Calculated properties

compound; space group; system; theory; remark; result
InP; F-43m; Cu_In at the P core of the 90° Shockley partial dislocation, Burgers vector 1/6⟨112⟩, line along ⟨110⟩, glide plane (111), core structure: glide set, with the double-period reconstruction, one defect per 16.7 Å of line; DFT-r2SCAN; not checked against measurements; "charge transition level ε(0/-1) in the bulk, relative to the VBM 0.20 eV; charge transition level ε(-1/-2) in the bulk, relative to the VBM 0.51 eV"
GaAs; F-43m; Si substituting for Ga at the Ga-core 60° perfect dislocation, Burgers vector 1/2⟨110⟩, line along ⟨110⟩, glide plane (111), core structure: glide set, with a 5/7 ring and a single period, one defect per 16.0 Å of line; HSE06 on r2SCAN geometries; "not checked against measurements; includes the potential of a charged line, which depends on the cell"; (+1/-1) transition level above the bulk valence band maximum for the defect at the dislocation core 0.68 eV
SiC; F-43m; Cu_Si at the Si core of the 90° Shockley partial dislocation, Burgers vector 1/6⟨112⟩, line along ⟨110⟩, glide plane (111), core structure: glide set, with the double-period reconstruction, one defect per 12.3 Å of line; DFT-r2SCAN; not checked against measurements; "(+1/0) transition level above the bulk valence band maximum for the defect at the dislocation core 0.67 eV; (0/-1) transition level above the bulk valence band maximum for the defect at the dislocation core 1.37 eV; charge transition level ε(+1/0) in the bulk, relative to the VBM 0.08 eV; charge transition level ε(0/-1) in the bulk, relative to the VBM 1.10 eV; charge transition level ε(-1/-2) in the bulk, relative to the VBM 1.68 eV"